splitting of Al(C₂H₅)₂F* into Al(C₂H₅)F* and C₂H₅* on Al-terminated γ-TiAl(110) was studied in harmonic transition-state theory on RPBE//rev-vdW-DF2, where its log10 of the rate constant of the forward reaction in s⁻¹ at 200 °C equals 12.3, its log10 of the rate constant of the forward reaction in s⁻¹ at 300 °C equals 12.4, its log10 of the rate constant of the forward reaction in s⁻¹ at 400 °C equals 12.5, its base-10 logarithm of the per-site reverse rate constant in s⁻¹ at 300 °C and unit coverages equals 10.0 and its log10 of the reaction probability per incident gas molecule at 300 °C equals -1.4.
Within harmonic transition-state theory on r²SCAN+rVV10//rev-vdW-DF2, N₂H₄(ad) → 2 NH₂(ad) on Rh(111) (NH precoverage: 7.9 nm⁻²) (A = 1.01 nm²) (remark: the same calculation in rev-vdW-DF2 missed its lab check on clean surfaces' barriers; the layer rearranges into a higher form than its reference, and a lower one may exist; the barrier may be too high, as the path starts above the reactants' lowest state; the slab's lower magnetic state isn't used) is found to have a log10 of the rate constant of the forward reaction in s⁻¹ at 200 °C of 4.4, a log10 of the rate constant of the forward reaction in s⁻¹ at 300 °C of 5.8, a log10 of the rate constant of the forward reaction in s⁻¹ at 400 °C of 6.8 and a base-10 logarithm of the per-site reverse rate constant in s⁻¹ at 300 °C and unit coverages of 1.9.
Within harmonic transition-state theory on optB88-vdW//rev-vdW-DF2, the reaction Ni(iPr-amd)2* → Ni(CH3CH(CH2)NC(CH3)NCH(CH3)CH3)(iPr-amd)* + H* on Al/Ni-terminated NiAl(110) precovered with 8.5 H per nm² (1.64 nm² cell, iPr-amd: N,N'-diisopropylacetamidinate) (remark: the same calculation in rev-vdW-DF2 missed its lab check on clean surfaces' barriers; may be too fast, as any rise to the separated fragments isn't counted) is found to have a log10 of the rate constant of the forward reaction in s⁻¹ at 200 °C of 1.3, a log10 of the rate constant of the forward reaction in s⁻¹ at 300 °C of 3.5 and a log10 of the rate constant of the forward reaction in s⁻¹ at 400 °C of 5.0.
Within harmonic transition-state theory on RPBE//rev-vdW-DF2, H transfer from CH₃OH* to iPr-amd* to form HiPr-amd* and CH₃O* on Co(0001) (HiPr-amd: N,N'-diisopropylacetamidine, iPr-amd: N,N'-diisopropylacetamidinate) is found to have a log10 k_fwd (s⁻¹ per site, unit coverages) at 200 °C of 4.4, a log10 k_fwd (s⁻¹ per site, unit coverages) at 300 °C of 5.7, a log10 k_fwd (s⁻¹ per site, unit coverages) at 400 °C of 6.6 and a base-10 logarithm of the per-site reverse rate constant in s⁻¹ at 300 °C and unit coverages of 7.9.
Within harmonic transition-state theory on rev-vdW-DF2, SiBr* → Br* + Si* on W(110) (remark: this method missed its lab check on barriers; the saddle is mainly another motion than the bond's breaking) is found to have a log10 of the rate constant of the forward reaction in s⁻¹ at 200 °C of 9.3, a log10 of the rate constant of the forward reaction in s⁻¹ at 300 °C of 9.8, a log10 of the rate constant of the forward reaction in s⁻¹ at 400 °C of 10.1 and a base-10 logarithm of the per-site reverse rate constant in s⁻¹ at 300 °C and unit coverages of 2.4.
*SiF₂N(CH₃)₂ → *SiFN(CH₃)₂ + *F on t-WSi₂(112) (tetragonal phase, Si-terminated) was studied in harmonic transition-state theory on optB88-vdW//rev-vdW-DF2 (remark: the same calculation in rev-vdW-DF2 missed its lab check on barriers), where its log10 of the rate constant of the forward reaction in s⁻¹ at 200 °C equals 5.5, its log10 of the rate constant of the forward reaction in s⁻¹ at 300 °C equals 6.8 and its log10 of the rate constant of the forward reaction in s⁻¹ at 400 °C equals 7.7.
Within harmonic transition-state theory on optB88-vdW//rev-vdW-DF2, the reaction Ni(dmap)2* → Ni(dmap)* + dmap* on Ni/Si-terminated NiSi(111) (dmap: 1-dimethylamino-2-propoxide) (remark: the same calculation in rev-vdW-DF2 missed its lab check on barriers; the surface itself rearranges; DFT didn't follow the whole path) is found to have a log10 of the rate constant of the forward reaction in s⁻¹ at 200 °C of 11.1, a log10 of the rate constant of the forward reaction in s⁻¹ at 300 °C of 11.5, a log10 of the rate constant of the forward reaction in s⁻¹ at 400 °C of 11.8, a base-10 logarithm of the per-site reverse rate constant in s⁻¹ at 300 °C and unit coverages of -15.5 and a log10 of the reaction probability per incident gas molecule at 300 °C of 0.0.
Within harmonic transition-state theory on rev-vdW-DF2, Mo(NH)Cl₂* rearrangement to Mo(HCl)NCl* over Mo/N-terminated β-Mo₂N(001) (remark: this method missed its lab check on barriers; only an estimate, as no saddle converged) is found to have a log10 of the rate constant of the forward reaction in s⁻¹ at 200 °C of -7.7, a log10 of the rate constant of the forward reaction in s⁻¹ at 300 °C of -4.0, a log10 of the rate constant of the forward reaction in s⁻¹ at 400 °C of -1.4 and a 300 °C reverse rate constant, log10(k/s⁻¹) of 10.3.
the reaction CH3CH(CH3)NCHCH* → CH3C(CH3)NCHCH* + H* on Si-terminated NiSi2(111) was studied in harmonic transition-state theory on r²SCAN+rVV10//rev-vdW-DF2 (remark: the same calculation in rev-vdW-DF2 missed its lab check on barriers), where its log10 of the rate constant of the forward reaction in s⁻¹ at 200 °C equals -1.5, its log10 of the rate constant of the forward reaction in s⁻¹ at 300 °C equals 0.9, its log10 of the rate constant of the forward reaction in s⁻¹ at 400 °C equals 2.7 and its base-10 logarithm of the per-site reverse rate constant in s⁻¹ at 300 °C and unit coverages equals 6.9.
Within harmonic transition-state theory on optB88-vdW//rev-vdW-DF2, CHNH₂* ⟶ CHNH* + H* at the Si-terminated (011) facet of PtSi (lattice constants b < a < c) (remark: the same calculation in rev-vdW-DF2 missed its lab check on barriers) is found to have a log10 of the rate constant of the forward reaction in s⁻¹ at 200 °C of 5.6, a log10 of the rate constant of the forward reaction in s⁻¹ at 300 °C of 6.8, a log10 of the rate constant of the forward reaction in s⁻¹ at 400 °C of 7.7 and a base-10 logarithm of the per-site reverse rate constant in s⁻¹ at 300 °C and unit coverages of 5.2.
C₆H₆(ad) → cyclo-CCHCHCHCHCH(ad) + H(ad) on ruthenium (10-11) was studied in harmonic transition-state theory on r²SCAN+rVV10//rev-vdW-DF2 (remark: the same calculation in rev-vdW-DF2 missed its lab check on barriers), where its log10 of the rate constant of the forward reaction in s⁻¹ at 200 °C equals 8.0, its log10 of the rate constant of the forward reaction in s⁻¹ at 300 °C equals 8.9, its log10 of the rate constant of the forward reaction in s⁻¹ at 400 °C equals 9.6, its base-10 logarithm of the per-site reverse rate constant in s⁻¹ at 300 °C and unit coverages equals 7.0 and its log10 of the reaction probability per incident gas molecule at 300 °C equals 0.0.
the reaction Ir(CH2CHCH2)2* → Ir(CH2CHCH2)(CH2CCH2)* + H* on Ir(111) was studied in harmonic transition-state theory on RPBE//rev-vdW-DF2 (remark: the barrier may be far too high, as the path may not begin at the reactant's lowest pose), where its log10 of the rate constant of the forward reaction in s⁻¹ at 200 °C equals 9.8, its log10 of the rate constant of the forward reaction in s⁻¹ at 300 °C equals 10.4, its log10 of the rate constant of the forward reaction in s⁻¹ at 400 °C equals 10.9 and its base-10 logarithm of the per-site reverse rate constant in s⁻¹ at 300 °C and unit coverages equals 7.1.
the reaction MoF5* → MoF4* + F* on Mo(110) precovered with 23.2 B per nm² (1.12 nm² cell) was studied in harmonic transition-state theory on r²SCAN+rVV10//rev-vdW-DF2 (remark: the same calculation in rev-vdW-DF2 missed its lab check on clean surfaces' barriers; a ligand has nearly left the adsorbed molecule; the saddle has no imaginary mode on a rigid slab), where its log10 of the rate constant of the forward reaction in s⁻¹ at 200 °C equals 11.8, its log10 of the rate constant of the forward reaction in s⁻¹ at 300 °C equals 12.0 and its log10 of the rate constant of the forward reaction in s⁻¹ at 400 °C equals 12.2.
the reaction Al(CH₃)₂Cl* + TaI₅* → Al(CH₃)₂ClI* + TaI₄* on the Al-terminated Al₃Ta(110) surface was studied in harmonic transition-state theory on rev-vdW-DF2 (remark: this method missed its lab check on barriers; close to its periodic image, so may depend on the cell's size; further bonds break past the saddle), where its log10 k_fwd (s⁻¹ per site, unit coverages) at 200 °C equals 3.6, its log10 k_fwd (s⁻¹ per site, unit coverages) at 300 °C equals 5.0, its log10 k_fwd (s⁻¹ per site, unit coverages) at 400 °C equals 6.0 and its base-10 logarithm of the per-site reverse rate constant in s⁻¹ at 300 °C and unit coverages equals -4.7.
Within harmonic transition-state theory on rev-vdW-DF2, the reaction Al(N(CH3)2)2* → Al(N(CH3)2)* + N(CH3)2* on Al/Ir-terminated IrAl(110) (remark: this method missed its lab check on barriers) is found to have a log10 of the rate constant of the forward reaction in s⁻¹ at 200 °C of 3.8, a log10 of the rate constant of the forward reaction in s⁻¹ at 300 °C of 5.6, a log10 of the rate constant of the forward reaction in s⁻¹ at 400 °C of 6.9 and a base-10 logarithm of the per-site reverse rate constant in s⁻¹ at 300 °C and unit coverages of 8.9.
Within harmonic transition-state theory on RPBE//rev-vdW-DF2, SiH₂OCH(CH₃)₂* dissociation to CH₃CH(CH₃)O* and SiH₂* on the silicon-terminated (021) surface of C49-phase TiSi₂ (a < c < b setting) is found to have a log10 of the rate constant of the forward reaction in s⁻¹ at 200 °C of 7.4, a log10 of the rate constant of the forward reaction in s⁻¹ at 300 °C of 8.2, a log10 of the rate constant of the forward reaction in s⁻¹ at 400 °C of 8.9 and a base-10 logarithm of the per-site reverse rate constant in s⁻¹ at 300 °C and unit coverages of 7.4.